DFT results

* ordered ZnS0.5Se0.5 (#156): PET-MAD-S 1.6 (machine-learned potential) softest optical mode frequency at q = 0 (negative if unstable) 47.97 1/cm